| formula | method | remark | D(0 K) [eV] |
|---|---|---|---|
| gas-phase dissociation InCl2(SMe)⁻ → InCl(SMe) + Cl⁻ | ωB97M-V//ωB97X-D3(BJ) | not checked against measurements | 2.20 |